First-principles data

crystal; space group; case; theory; result
hexagonal SrNiSb; P-6m2; -; r2SCAN meta-GGA; "density 5.86 g/cm³; energy above competing phases 63 meV/atom; cohesive energy 3.72 eV/atom; states at Fermi level 0.67 per eV per atom"
Na2PdAs2; Cmcm; -; HSE06 hybrid DFT; computed least direct gap 1.05 eV
tetragonal KIBr₂Cl₂; I-42m; -; r2SCAN+rVV10; volume 33.2 Å³ per atom
monoclinic Sm₂VO₄(PO₄); Pc; -; r2SCAN meta-GGA; "strongest Raman line above 50 cm⁻¹ 895 cm⁻¹; scattering efficiency of the strongest Raman line above 50 cm⁻¹ 118.3 10⁻⁹ per cm and steradian; scattering efficiency of all the Raman lines above 50 cm⁻¹, longitudinal ones aside 655.4 10⁻⁹ per cm and steradian; share of the strongest Raman line in the spectrum's area 18 %; highest vibration at Γ, without the longitudinal shift 1076 cm⁻¹"
tetragonal ScSbO₄; I4₁md; -; HSE06 hybrid DFT; "computed least direct gap 3.13 eV; density 5.42 g/cm³; energy above competing phases 24 meV/atom"
trigonal Ti₂NH; P3m1; -; r2SCAN meta-GGA; net moment 0.00 μB per atom
hexagonal NaS; P-6m2; temperature: 300; Boltzmann equation in PET-MAD (on a structure that the potential relaxed and DFT didn't); free path beyond which half of the heat is carried at 300 K by the Boltzmann equation in a learned potential 5.8 nm
monoclinic Sr(IO₃)₂; P2₁; -; r2SCAN, of the electrons alone, at long wavelengths; "refractive index 1.875; birefringence 0.184"
trigonal Zn₂AlSbSe₂; P3m1; -; r2SCAN+rVV10; energy of formation -0.59 eV per atom
monoclinic Sn₂OF₂; C2/m; gap: HSE06; the Bethe-Salpeter equation (on r2SCAN's bands); "binding energy of the lowest singlet exciton by the Bethe-Salpeter equation 0.431 eV; height of the first bright exciton above the lowest singlet 31 meV; separation of the lowest singlet from the first that isn't dark 31 meV; total oscillator strength of the first bright exciton 2.43 per nm³; best-polarised oscillator strength of the first bright exciton 7.3 per nm³; height of the lowest singlet exciton above the lowest triplet 579.8 meV"
tetragonal CdZnSi₂Sb₄; I-4; -; HSE06 hybrid DFT; computed band gap 1.04 eV
hexagonal Li₃Tl₇; P6₃mc; -; r2SCAN meta-GGA; net moment 0.00 μB per atom
orthorhombic CsAuTe; Pmma; -; r2SCAN meta-GGA; net moment 0.00 μB per atom
KGeTe; Cmcm; -; DFT (PBEsol); "density 3.70 g/cm³; states at Fermi level 0.37 per eV per atom"
trigonal Ag₂AuI₃; P3m1; -; HSE06 hybrid DFT; computed least direct gap 1.47 eV
monoclinic Na₃Br₃(ClO₂)₂; C2/m; -; evGW0; computed band gap 4.46 eV